r2SCAN+rVV10 predicts that the (010) face of TlHgCl₃ (Pnma) has a surface energy of 0.28 J/m².